Calculated properties

1. ScMnCo2C in P4/mmm: DFT-r2SCAN electronic DOS in a window of about ±0.4 eV centered on the Fermi energy 0.661 states/eV per atom, spin polarization near E_F -5.80 %, largest on-site spin moment 2.303 μ_B
2. LaPtGa2, film with its surfaces parallel to the (001) planes, thickness ≈ 9 Å, indices referred to the ordered cell: DFT-HSE06 calculated band gap E_g 0.00 eV
3. CaYAu2Ga4 in Amm2, Zr incorporated on the Ca sublattice (Zr_Ca), 1 out of 4: DFT-r2SCAN electronic DOS in a window of about ±0.4 eV centered on the Fermi energy 0.296 states/eV per atom
4. Cd2HgZnTe4 in R3m, As incorporated on the Te sublattice (As_Te) (next to 1 Cd and 3 Hg), 1 out of 16: DFT-HSE06 calculated widest band gap in the vicinity of the Fermi level 0.902 eV, calculated occupied-unoccupied gap 0.000 eV
5. (010)-oriented Cd4HgS3Se2 surface in R3m, 4.2 Å thick layer: DFT-r2SCAN EA 3.85 eV
6. (010)-oriented BaN6 surface in P21/m, 10.8 Å thick layer: PET-OMAD-S (machine-learned potential) specific surface energy 0.30 J/m²
7. HfTaPd6 in P63/mmc, neutral Hf monovacancy (V_Hf), supercell size: 48 atoms: HSE12 electronic DOS in a window of about ±0.4 eV centered on the Fermi energy 0.218 states/eV per atom
8. 2H-WS2, Y incorporated on the W sublattice (Y_W), 1 out of 8: rVV10 (remark: doubtful: the moment doesn't fit the electron count, so bands are partly filled on this k-mesh) net μ_spin per cell 2.062 μ_B, largest on-site spin moment 0.308 μ_B